Simulation summary

r²SCAN run on Ho2HgO4 (space group C2/m) finished: mean Bader charge (Ho) = 2.19 e, mean Bader charge (Hg) = 0.86 e, mean Bader charge (O) = -1.31 e